DFT results

formula & case & functional & result \\
\hline
polar orthorhombic (Pca21) Hf$_{0.5}$Zr$_{0.5}$O$_{2}$ with Sr on 6.25% of the cation sites and compensating vacancies on 3.12% of the O sites & in-plane lattice fixed to the polar phase's (001) plane at -2% biaxial strain, most stable orientation of this phase, one Hf$_{15}$Zr$_{15}$Sr$_{2}$O$_{62}$ special quasirandom structure & r2SCAN+rVV10 & mean Bader net atomic charge on strontium 1.60 e; mean Bader net atomic charge on hafnium 2.72 e; mean Bader net atomic charge on zirconium 2.67 e; mean Bader net atomic charge on oxygen -1.36 e \\
antipolar orthorhombic (Pbca) HfO2 with Sr on 3.12% of the cation sites and Mo on 3.12% of the cation sites & stress-free, one quasi-random Hf30SrMoO64 cell & r2SCAN+rVV10 & mean Bader net atomic charge on strontium 1.59 e; mean Bader net atomic charge on hafnium 2.73 e; mean Bader net atomic charge on molybdenum 2.85 e; mean Bader net atomic charge on oxygen -1.35 e \\
Sr-doped polar orthorhombic (Pca2_1) Hf$_{0.5}$Zr$_{0.5}$O$_{2}$ with Sr on 3.12% of cation sites, compensating vacancies on 1.56% and uncompensated vacancies on 3.12% of the O sites & cell and ions relaxed to zero stress, single Zr$_{16}$Hf$_{15}$SrO$_{61}$ SQS cell & r2SCAN+rVV10 & mean Bader net atomic charge on strontium 1.52 e; mean Bader net atomic charge on hafnium 2.71 e; mean Bader net atomic charge on zirconium 2.56 e; mean Bader net atomic charge on oxygen -1.36 e \\
Sr-doped polar orthorhombic (Pca2_1) ZrO$_{2}$ with Sr on 3.12% of cation sites, compensating vacancies on 1.56% and uncompensated vacancies on 3.12% of the O sites & cell and ions relaxed to zero stress, single Zr$_{31}$SrO$_{61}$ SQS cell & r2SCAN+rVV10 & mean Bader net atomic charge on strontium 1.59 e; mean Bader net atomic charge on zirconium 2.61 e; mean Bader net atomic charge on oxygen -1.35 e \\